Calculations on a neutral Rh-on-Ca antisite defect (RhCa) in Zn3RhCa2 (R-3m, rhombohedral) (24-atom cell, from the pure elements) with PBEsol yield an E_form of 0.39 eV.
Calculations on a neutral As vacancy (site 1 of 3) in In4AlN2As3 (P1) (30-atom cell, from the pure elements) with HSE06 (remark: doubtful: it includes the strain energy of another functional's geometry) yield an E_form of 1.01 eV.
Calculations on the neutral Mg vacancy (VMg) in Rh4Zr3Mg (R-3m, rhombohedral) (32-atom cell, from the pure elements) with rMS-RPBEl (remark: doubtful: it includes the strain energy of another functional's geometry) yield an E_form of 2.12 eV.
Calculations on a neutral Se vacancy (site 2 of 3) in La8Ge3Se5 (R-3m) (32-atom cell, from the pure elements) with LDA (remark: doubtful: it includes the strain energy of another functional's geometry) yield an E_form of 5.10 eV.
With MACE-MPA-0 (machine-learned potential), we obtain for the neutral Ta vacancy (VTa) (15-fold site) in Rh3Ta4 (P6/mmm, hexagonal) (28-atom cell, Rh-rich) an E_form of 3.03 eV.
With BEEF-vdW, we obtain for a neutral Ni-on-Mn antisite defect (NiMn) in Ni3Fe5Mn2 (P2/m, monoclinic) (40-atom cell, from the pure elements) (remark: doubtful: it includes the strain energy of another functional's geometry) an E_form of -0.73 eV.
With LDA, we obtain for a neutral Ni-on-Sc antisite defect (NiSc) in Ni2ScP2 (I4/mmm, tetragonal) (25-atom cell, from the pure elements) (remark: doubtful: it includes the strain energy of another functional's geometry) an E_form of 3.57 eV.
With HSE06, we obtain for neutral interstitial Sr (Sr_i) in Ag8MgSr3 (Cm, monoclinic) (36-atom cell, from the pure elements) (remark: doubtful: it includes the strain energy of another functional's geometry) an E_form of 1.60 eV.
With r2SCAN, we obtain for the neutral N vacancy (VN) (site 4 of 8) in Al3InN4 (Pm, monoclinic) (32-atom cell, from the pure elements) an E_form of 3.73 eV.
With HSE06, we obtain for the neutral Fe vacancy (VFe) in Fe2NbBa3O9 (P-3m1, trigonal) (30-atom cell, from the pure elements) (remark: doubtful: it includes the strain energy of another functional's geometry) an E_form of 7.26 eV.
Calculations on a neutral Ge-on-Si antisite in SnGeSi2O8 (P-4) (24-atom cell, from the pure elements) with r2SCAN+D3(BJ)-ATM yield an E_form of 3.77 eV.
Calculations on a neutral Zr interstitial in SrZr2Pt2 (I4/mmm) (25-atom cell, from the pure elements) with HSE06 (remark: doubtful: it includes the strain energy of another functional's geometry) yield an E_form of 2.68 eV.
Calculations on the neutral Sb vacancy (VSb) (site 1 of 4) in Ga7PAs2Sb4 (Imm2, orthorhombic) (28-atom cell, from the pure elements) with vdW-DF-C09 (remark: doubtful: it includes the strain energy of another functional's geometry) yield an E_form of 2.24 eV.
Calculations on the neutral Nb vacancy (VNb) (site 4 of 4) in WNb4Se10 (Cm, monoclinic) (45-atom cell, from the pure elements) with r2SCAN (remark: doubtful: it includes the strain energy of another functional's geometry) yield an E_form of 4.89 eV.
With r2SCAN+SOC, we obtain for the neutral Sr vacancy (VSr) in Au4Pd2Sr (I4/mmm, tetragonal) (28-atom cell, from the pure elements) an E_form of 3.91 eV.
With mBEEF, we obtain for a neutral interstitial Li atom (Li_i) in Ge2Si (P2_1, monoclinic) (24-atom cell, Si-rich) (remark: doubtful: it includes the strain energy of another functional's geometry) an E_form of 0.50 eV.
With PBEsol, we obtain for a neutral Te vacancy (4-fold site) in Cs2Te3 (Immm) (35-atom cell, Cs-rich) an E_form of 0.41 eV.
Calculations on a neutral Ba-on-Li antisite defect (BaLi) in Ba2LiNaH6 (P4/mmm, tetragonal) (40-atom cell, from the pure elements) with LAK (remark: doubtful: it includes the strain energy of another functional's geometry) yield an E_form of 3.85 eV.
Calculations on a neutral Ir vacancy in IrRh2NiAl4 (R-3m) (32-atom cell, from the pure elements) with PBEsol yield an E_form of 1.64 eV.
Calculations on a neutral interstitial H atom (H_i) in AlFe3 (Fm-3m, cubic) (32-atom cell, Al-rich) with BEEF-vdW (remark: doubtful: it includes the strain energy of another functional's geometry) yield an E_form of 0.59 eV.
With PET-OMat-S (machine-learned potential), we obtain for a neutral In vacancy (site 4 of 7) in In7GaSe6S2 (P1) (32-atom cell, from the pure elements) (remark: doubtful: it includes the strain energy of another functional's geometry) an E_form of 1.86 eV.
Calculations on a neutral C-on-B antisite defect (CB) in Pt2CaB2C (I4/mmm, tetragonal) (30-atom cell, from the pure elements) with HSE06 (remark: doubtful: it includes the strain energy of another functional's geometry) yield an E_form of 2.22 eV.
With PBEsol, we obtain for a neutral In-on-As antisite (next to 1 Al and 3 In) in InAlAsSb (P3m1) (32-atom cell, from the pure elements) (remark: doubtful) an E_form of 1.96 eV.
Calculations on a neutral interstitial H atom (H_i) in Sn4GaMg3 (Pmmm, orthorhombic) (32-atom cell, from the pure elements) with SCAN+rVV10 (remark: doubtful: it includes the strain energy of another functional's geometry) yield an E_form of 0.64 eV.